Calculated properties

Crystal & Symmetry & Case & Method & Computed minimum direct band gap [eV] \\
\hline
Zn2AlBiO6 & R3 & - & HSE06 & 2.614 \\
SnGeSi4 & P3m1 & at 8 GPa & PBE0 & 1.826 \\